Simulation summary

## clean adatom/rest-atom reconstructed Si(111)-(2×2) after uptake of 3.9 HCl/nm², 1.53 nm² surface cell
RPBE//r²SCAN+rVV10 results
remark: a rebuilt layer, which a real surface needn't reach; r2SCAN+rVV10 missed its lab check on level shifts
shift of the vacuum level from the unmodified surface (against the potential deep in the slab): 0.35 eV

## initially bare tetragonal SrTiO3(001), TiO2-ended, after replacing 0.8 O per nm² by 2 Cl each, 1.21 nm² cell
rev-vdW-DF2//r²SCAN+rVV10 results
shift of the vacuum level from the unmodified surface (against the potential deep in the slab): 0.74 eV

## initially unpassivated GaAs(110) with bromine adsorbed to an areal density of 3.0 atoms/nm², 1.35 nm² surface cell
rev-vdW-DF2//r²SCAN+rVV10 results
remark: a rebuilt layer, which a real surface needn't reach; r2SCAN+rVV10 missed its lab check on level shifts
shift of the vacuum level from the unmodified surface (against the potential deep in the slab): 0.74 eV

## initially clean β-Si3N4(10-10) with 0.8 N/nm² replaced by Br (3 Br per N), 1.32 nm² surface cell
r²SCAN+rVV10 results
remark: a rebuilt layer, which a real surface needn't reach
shift of the vacuum level from the unmodified surface (against the potential deep in the slab): -0.11 eV

## initially clean anatase TiO2(001) after adsorption of 10.9 HCl/nm², 1.28 nm² surface cell
RPBE//r²SCAN+rVV10 results
remark: a rebuilt layer, which a real surface needn't reach; the starting surface has a lower form
shift of the vacuum level from the unmodified surface (against the potential deep in the slab): 1.30 eV

## hexagonal La2O3(0001), initially bare, with 5.8 O per nm² each replaced by 2 F, 1.20 nm² surface cell
RPBE//r²SCAN+rVV10 results
remark: a rebuilt layer, which a real surface needn't reach; the slab may be too thin
shift of the vacuum level from the unmodified surface (against the potential deep in the slab): -0.21 eV

## initially bare amorphous Al2O3, after replacing 2.7 O per nm² by S, 1.11 nm² cell
HSE06//r²SCAN+rVV10 results
remark: a rebuilt layer, which a real surface needn't reach; one patch of a glass that a learned potential made
shift of the vacuum level from the unmodified surface (against the potential deep in the slab): 0.56 eV

## NH2/NH3-terminated GaN(0001) (3:1, one ligand on every top Ga) after HF adsorption at 1.9 nm⁻², 1.05 nm² surface cell
r²SCAN+rVV10 results
remark: the polar slab has an unscreened field
shift of the vacuum level from the unmodified surface (against the potential deep in the slab): -0.27 eV